{"compound": "clean rutile SnO2(110) slab", "system": "ordered monolayer of the phosphonic acid C10H6F17O3P (R-PO(OH)2 → RPO3H* + H*, R = 1H,1H,2H,2H-perfluorodecyl, H* on a surface anion)", "method": "r2SCAN+rVV10 on rev-vdW-DF2 geometries", "remark": "not checked against measurements; sensitive to the slab's thickness; a small difference, which magnifies errors; at one density or more, a proton has passed between the heads, so the equation gives their average form; at one density or more, protons moved, so the layer isn't quite the equation's product", "reaction energy per additional molecule as coverage goes from 2.33 to 3.11 nm⁻² (negative if favourable) [eV]": -2.1}
{"compound": "clean Re(0001)", "system": "ordered monolayer of the phosphonic acid C4H11O3P (R-PO(OH)2 → RPO3H* + ½ H2, R = butyl)", "method": "BEEF-vdW on rev-vdW-DF2 geometries", "remark": "not checked against measurements; a small difference, which magnifies errors", "reaction energy per additional molecule as coverage goes from 3.81 to 4.36 nm⁻² (negative if favourable) [eV]": -1.5, "reaction energy per additional molecule as coverage goes from 4.36 to 5.08 nm⁻² (negative if favourable) [eV]": -1.6}
{"compound": "bare tetragonal SrTiO3(001), TiO2-ended", "system": "ordered monolayer of the phosphonic acid C12H27O3P (R-PO(OH)2 → RPO3H* + H*, R = dodecyl, H* on a surface anion)", "method": "BEEF-vdW on rev-vdW-DF2 geometries", "remark": "not checked against measurements; a small difference, which magnifies errors", "reaction energy per additional molecule as coverage goes from 2.20 to 3.30 nm⁻² (negative if favourable) [eV]": -3.7}
{"compound": "pristine (110) face of NiAl", "system": "ordered monolayer of the phosphonic acid C18H39O3P (R-PO(OH)2 → RPO3H* + ½ H2, R = octadecyl)", "method": "rev-vdW-DF2", "remark": "not checked against measurements; a small difference, which magnifies errors", "reaction energy per additional molecule as coverage goes from 3.46 to 4.33 nm⁻² (negative if favourable) [eV]": -4.4}
{"compound": "Si(111), with one OH on each top Si atom", "system": "ordered monolayer of the aminosilane C14H16F17NSi (O-H* + R-SiMe2(NMe2) → O-SiMe2R* + HNMe2, R = 1H,1H,2H,2H-perfluorodecyl)", "method": "r2SCAN+rVV10 on rev-vdW-DF2 geometries", "remark": "not checked against measurements; a small difference, which magnifies errors", "reaction energy per additional molecule as coverage goes from 2.23 to 2.61 nm⁻² (negative if favourable) [eV]": -0.9, "reaction energy per additional molecule as coverage goes from 2.61 to 3.13 nm⁻² (negative if favourable) [eV]": 0.4}
{"compound": "pristine (110) face of RuAl", "system": "ordered monolayer of the alkyne C6H10 (R-C≡CH → RCC* + ½ H2, R = butyl)", "method": "BEEF-vdW on rev-vdW-DF2 geometries", "remark": "not checked against measurements; r2SCAN+rVV10's magnetism here may be an artefact; a small difference, which magnifies errors", "reaction energy per additional molecule as coverage goes from 3.19 to 3.99 nm⁻² (negative if favourable) [eV]": -2.9, "reaction energy per additional molecule as coverage goes from 3.99 to 5.32 nm⁻² (negative if favourable) [eV]": -1.4}
{"compound": "clean Ti(0001)", "system": "ordered monolayer of the amine C12H27N (R-NH2 → RNH2*, R = dodecyl)", "method": "r2SCAN+rVV10 on rev-vdW-DF2 geometries", "remark": "not checked against measurements; r2SCAN+rVV10's magnetism here may be an artefact; a small difference, which magnifies errors; at one density or more, without spin, though the layer may be magnetic", "reaction energy per additional molecule as coverage goes from 3.85 to 4.49 nm⁻² (negative if favourable) [eV]": -1.7, "reaction energy per additional molecule as coverage goes from 4.49 to 5.39 nm⁻² (negative if favourable) [eV]": -1.2}
{"compound": "bare α-Al2O3(1-102)", "system": "ordered monolayer of the thiol C18H38S (R-SH → RS* + H*, R = octadecyl, H* on a surface anion)", "method": "r2SCAN+rVV10 on rev-vdW-DF2 geometries", "remark": "not checked against measurements; a small difference, which magnifies errors", "reaction energy per additional molecule as coverage goes from 2.74 to 4.11 nm⁻² (negative if favourable) [eV]": -3.6}
{"compound": "clean rutile GeO2(110) slab", "system": "ordered monolayer of the sulfonic acid C10H5F17O3S (R-SO3H → RSO3* + H*, R = 1H,1H,2H,2H-perfluorodecyl, H* on a surface anion)", "method": "optB88-vdW on rev-vdW-DF2 geometries", "remark": "not checked against measurements; sensitive to the slab's thickness; a small difference, which magnifies errors", "reaction energy per additional molecule as coverage goes from 2.24 to 2.80 nm⁻² (negative if favourable) [eV]": -3.6, "reaction energy per additional molecule as coverage goes from 2.80 to 3.74 nm⁻² (negative if favourable) [eV]": -2.0}
{"compound": "adsorbate-free W2N(001) (tetragonal, β-Mo2N prototype)", "system": "ordered monolayer of the amine C18H39N (R-NH2 → RNH2*, R = octadecyl)", "method": "r2SCAN+rVV10 on rev-vdW-DF2 geometries", "remark": "not checked against measurements; the uncoated surface has a lower, rebuilt form; a small difference, which magnifies errors", "reaction energy per additional molecule as coverage goes from 3.64 to 5.46 nm⁻² (negative if favourable) [eV]": -2.4}
{"compound": "bare Al(111)", "system": "ordered monolayer of the phosphonic acid C11H23O3P (R-PO(OH)2 → RPO3H* + ½ H2, R = undec-10-enyl)", "method": "rev-vdW-DF2", "remark": "not checked against measurements; a thicker slab binds a little more weakly; a small difference, which magnifies errors", "reaction energy per additional molecule as coverage goes from 3.63 to 4.15 nm⁻² (negative if favourable) [eV]": -3.0, "reaction energy per additional molecule as coverage goes from 4.15 to 4.84 nm⁻² (negative if favourable) [eV]": -3.0}
{"compound": "pristine (100) face of TiN", "system": "ordered monolayer of the carboxylic acid C7H5F9O2 (R-COOH → RCOO* + ½ H2, R = 1H,1H,2H,2H-perfluorohexyl)", "method": "BEEF-vdW on rev-vdW-DF2 geometries", "remark": "not checked against measurements; a small difference, which magnifies errors", "reaction energy per additional molecule as coverage goes from 2.80 to 3.20 nm⁻² (negative if favourable) [eV]": -2.2, "reaction energy per additional molecule as coverage goes from 3.20 to 3.74 nm⁻² (negative if favourable) [eV]": -2.8}
{"compound": "pristine (110) face of RuO2", "system": "ordered monolayer of the thiol C18H38S (R-SH → RS* + H*, R = octadecyl, H* on a surface anion)", "method": "r2SCAN+rVV10 on rev-vdW-DF2 geometries", "remark": "not checked against measurements; r2SCAN+rVV10's magnetism here may be an artefact; a small difference, which magnifies errors; at one density or more, without spin, though the layer may be magnetic", "reaction energy per additional molecule as coverage goes from 2.55 to 3.40 nm⁻² (negative if favourable) [eV]": -2.9, "reaction energy per additional molecule as coverage goes from 3.40 to 5.10 nm⁻² (negative if favourable) [eV]": -2.7}
{"compound": "4H-SiC(0001) with one OH on every top-layer Si atom", "system": "ordered monolayer of the aminosilane C6H17NSi (O-H* + R-SiMe2(NMe2) → O-SiMe2R* + HNMe2, R = ethyl)", "method": "r2SCAN+rVV10 on rev-vdW-DF2 geometries", "remark": "not checked against measurements; on the hexagonally stacked one of this polytype's two terraces; a small difference, which magnifies errors", "reaction energy per additional molecule as coverage goes from 2.04 to 2.44 nm⁻² (negative if favourable) [eV]": 0.9, "reaction energy per additional molecule as coverage goes from 2.44 to 3.05 nm⁻² (negative if favourable) [eV]": -1.4}
{"compound": "β-Si3N4(0001) surface with 6.0 OH/nm² and 6.0 NH/nm²", "system": "ordered monolayer of the silanetriol C12H25F3O3Si (O-H* + R-Si(OH)3 → O-Si(OH)2R* + H2O, R = 12,12,12-trifluorododecyl)", "method": "BEEF-vdW on rev-vdW-DF2 geometries", "remark": "not checked against measurements; the silanes aren't cross-linked; the uncoated surface has a lower, rebuilt form; a small difference, which magnifies errors", "reaction energy per additional molecule as coverage goes from 2.00 to 4.00 nm⁻² (negative if favourable) [eV]": -0.2}
{"compound": "clean Rh(111)", "system": "ordered monolayer of the amine C12H27N (R-NH2 → RNH2*, R = dodecyl)", "method": "optB88-vdW on rev-vdW-DF2 geometries", "remark": "not checked against measurements; a small difference, which magnifies errors", "reaction energy per additional molecule as coverage goes from 4.02 to 4.60 nm⁻² (negative if favourable) [eV]": -1.3, "reaction energy per additional molecule as coverage goes from 4.60 to 5.36 nm⁻² (negative if favourable) [eV]": -1.7}